Simulation summary

(100) orthorhombic Sc2PtCuGa4 surface in Amm2, top layer half a layer of ScCu, then Ga
functional: r²SCAN
outer atoms move out from slab middle (Sc): -0.43 Å
outer atoms move out from slab middle (Cu): -0.45 Å